DFT results

Compound	Symmetry	Theory	Result
monoclinic BaZrAs2O8 (001) surface	C2/m, monoclinic	r²SCAN+rVV10	surface energy 0.8 J/m²
CaMgSb2	Pnma	HSE06	computed band gap 0.0 eV